First-principles data

Crystal  Space group  Case  Theory  Seebeck coefficient at 600 K (doping 1e+18 per cm³) [μV/K]  Seebeck coefficient at 600 K (doping 1e+19 per cm³) [μV/K]  Seebeck coefficient at 600 K (doping 1e+20 per cm³) [μV/K]
orthorhombic ordered In0.5Al0.5N  #26  conduction-band electrons  r2SCAN with spin–orbit coupling  -381  -194  -63